First-principles data

compound & symmetry & case & theory & result \\
\hline
YCrF$_6$ & R$\bar{3}$, rhombohedral & biaxially strained by -4.5% in the (0001) plane, cell otherwise fixed & PBE0 & largest single-site spin moment (m$_{max}$) 2.574 Bohr magnetons; strain energy 5.197 meV atom⁻¹; average in-plane stress (tensile positive) -0.976 GPa \\
ordered In$_{0.5}$Al$_{0.5}$P$_{0.75}$As$_{0.25}$ & Pmm2, orthorhombic & - & PET-OMat-S+D3(BJ) (machine-learned potential) & formation energy per atom -0.34 eV/atom \\